First-principles data

When VPtGa (Cmcm) (-4.5% uniaxial strain along [010]) is calculated with r²SCAN, the electronic DOS in a window of about ±0.4 eV centered on the Fermi energy is 0.639 states/eV per atom and the maximum local spin moment is 1.760 μB.

When MoSeTe (P-3m1, No. 164) is calculated with rev-vdW-DF2, the calculated direct band gap is 0.565 eV.

When Sc₂S₂Te (P-3m1, No. 164) is calculated with PET-OMat-S (machine-learned potential), the formation energy from the elements is -1.58 eV per atom.

We ran HSE06 on InSnGaF6 (P3) and found that its calculated direct band gap is 4.153 eV.